Computed values

TaSn4Se10 (P-3m1), Te substituting for Se (site 2 of 5), 1 in 30 by PET-MAD-S 1.6 (machine-learned potential) (remark: doubtful: it includes the strain energy of another functional's geometry) → substitution energy 0.62 eV
B1 Hf1 Rh3 (#221), neutral missing Hf atom, 35 atoms/cell by r²SCAN → mean outward shift of the defect site's first shell of neighbours 0.094 Å, largest shift of a host atom 0.109 Å